First-principles data

With GLLB-SC, we obtain for CdZnTe2 in P3m1 a calculated direct band gap of 1.318 eV.
With PBE, we obtain for beta-Ge<sub>3</sub>N<sub>4</sub> in P6<sub>3</sub>/m, #176 (started as P63/m) a calculated direct band gap of 1.867 eV.
Calculations on a 2D sheet of SnSSe (+6% biaxial strain in its plane) with HSE06@PBE yield a calculated direct band gap of 1.905 eV.
With r2SCAN+rVV10, we obtain for LiInO2 in I41/amd a calculated direct band gap of 3.206 eV.